{"compound": "IrRu₃ intermetallic", "space_group": "Imm2, no. 44", "method": "PBEsol", "energy of formation [eV/atom]": -0.05}
{"compound": "Au3Co2NiO6", "space_group": "C2/m", "method": "LDA", "remark": "not the ground state; doubtful: it includes the strain energy of another functional's geometry", "energy of formation [eV/atom]": -0.96}
{"compound": "ordered Al₀.₅Ga₁.₅Te₃", "space_group": "P1, no. 1", "method": "PBEsol", "energy of formation [eV/atom]": -0.29}
{"compound": "Mg₂AuIn intermetallic", "space_group": "Fm-3m, no. 225", "method": "r2SCAN", "energy of formation [eV/atom]": -0.32}